Simulation summary

| formula | system | functional | remark | energy relative to AbbA BaaB stacking [meV per unit cell] |
|---|---|---|---|---|
| bilayer of GaSe-type GaInS2 (S-Ga-In-S from the bottom) on GaSe-type GaInS2 (S-In-Ga-S from the bottom) in AbbA AccA stacking | sites labeled bottom to top, uppercase for anions and lowercase for cations | HSE06-D3(BJ) on r2SCAN+rVV10 geometries | not checked against measurements; sensitive to the layer spacing, which this method didn't relax | 101.95 |